formula & symmetry & system & theory & remark & E_surf [J m⁻²] & experimental value \\
\hline
PtNiSi2 & Pmc21 & (010) surface, 11.5 Å film & LDA & - & 2.46 & - \\
LiAg₂Cd (110) & No. 123 & 6.8 Å film & PET-MAD-S 1.6 (machine-learned potential) & - & 0.75 & - \\
Li₂Au₅ (100) & No. 12 & 14.0 Å film & LDA & doubtful: it includes the strain energy of another functional's geometry & 1.05 & - \\
chromium disilicide (CrSi₂) & No. 139 & (110) surface plane, 10.8 Å film & GGA-PBEsol & doubtful & 2.30 & - \\
CdHgSeTe (112̄0) & No. 156 & 11.4 Å film & r²SCAN & doubtful: it includes the strain energy of another functional's geometry & 0.17 & - \\
Hf5Te4 & I4/m & (001) surface, 3.8 Å film & PET-OMAD-S (machine-learned potential) & - & 1.26 & - \\
lanthanum diantimonide (LaSb₂) & No. 64 & (110) surface plane, 6.7 Å film & GGA-PBEsol & doubtful: it includes the strain energy of another functional's geometry & 0.78 & - \\
B31 manganese phosphide (100) & - & 7.8 Å film & GGA-PBE & - & 2.42 & - \\
CeAgSb2 & P4/nmm & (100) surface, 4.4 Å film & GGA-PBEsol & - & 1.01 & - \\
B20 cobalt monosilicide (001) & No. 198 & 13.3 Å film & GGA-PBE & - & 1.90 & - \\
alpha-thallium metal (0001) & - & 5.6 Å film & GGA-PBE & - & 0.32 & Tl (phase not stated): mean surface energy = 0.562 J/m² (545 K, in vacuum or argon) \\
CsCl-type VMn (110) & - & 6.0 Å film & GGA-PBE & doubtful: it includes the strain energy of another functional's geometry & 3.31 & - \\
ordered Hf₀.₅Ti₀.₅O₂ (010) & No. 7 & 15.8 Å film & PET-OMat-S (machine-learned potential) & - & 0.69 & - \\
TiCrC2 & R-3m & (11-20) surface, 4.4 Å film & PET-OMAD-S (machine-learned potential) & - & 3.12 & - \\
chalcopyrite CdSnP2 & I-42d & (110) surface, 8.3 Å film & WC & doubtful: it includes the strain energy of another functional's geometry & 0.66 & - \\
hcp palladium (0001) & No. 194 & 4.6 Å film & PET-OMAD-S (machine-learned potential) & - & 1.49 & Pd (fcc, Fm-3m): mean surface energy = 2.1 J/m² \\
white tin (tin) & - & (100) surface plane, 17.5 Å film & PET-OMat-S (machine-learned potential) & - & 0.37 & Sn (I41/amd): mean surface energy = 0.68 J/m² (solid at melting point) \\
GeSiN₂O (010) & No. 8 & 7.5 Å film & r²SCAN & doubtful: it includes the strain energy of another functional's geometry & 2.09 & - \\
CoAuSi₂ (010) & No. 31 & 16.4 Å film & PW91 & - & 1.21 & - \\
ordered RhGe₀.₅Si₀.₅ (100) & No. 31 & 9.6 Å film & GGA-PBE & - & 1.49 & - \\
Ga₃AsSb₂ (010) & No. 44 & 6.3 Å film & r²SCAN & - & 0.62 & - \\
Mg₂ZnO₃ (010) & No. 71 & 4.2 Å film & LDA & doubtful: it includes the strain energy of another functional's geometry & 1.16 & - \\
CoNiSi2 & P4/mmm & (110) surface, 5.9 Å film & GGA-PBE & doubtful: it includes the strain energy of another functional's geometry & 0.69 & - \\
CsMn₂P₂ (101) & No. 139 & 7.3 Å film & PET-OMat-S (machine-learned potential) & - & 0.75 & - \\